Ga2Al2O5 in C2/c by DFT-HSE06 -> formation energy per atom -2.45 eV/atom
FeCo2Si3(100) slab in Cmmm by DFT-r2SCAN -> E_surf 1.45 J m-2
Ti2AuGa5 in P4/mmm, (112) surface by DFT-r2SCAN (remark: on (112), next to Ga and Ti) -> Ea(H2(g) dissociative adsorption, r2SCAN) 0.15 eV, dissociation barrier of adsorbed H2 (r2SCAN) 0.57 eV, DFT-r2SCAN transition-state energy for bond cleavage in H2 0.15 eV, E_ads(dissociated H2, adjacent fragments, r2SCAN) -0.10 eV
Li2TiGeO5 in P4/nmm by DFT-r2SCAN -> formation energy per atom -2.53 eV/atom
CrSiTeO8 in C2221 by r2SCANh -> calculated minimum direct band gap 3.48 eV, calculated fundamental gap including spin–orbit effects 3.39 eV, calculated density 3.19 g/cm³, formation energy with respect to competing phases 109 meV/atom
SbSe2 in C2/m, hydrogen at an interstitial site by the study of a defect (r2SCAN+rVV10, against HSE06's band edges) -> defect formation energy at mid-gap under the most favorable growth conditions 1.05 eV
Ni5Sb4O15 in P-3 by DFT-r2SCAN -> calculated density 6.61 g/cm³, formation energy with respect to competing phases 89 meV/atom, cohesion energy 4.51 eV/atom, DOS(EF) 0.16 per eV per atom
Mg3BeGa5(11-20) slab in P-62m by DFT-r2SCAN -> E_surf 0.84 J m-2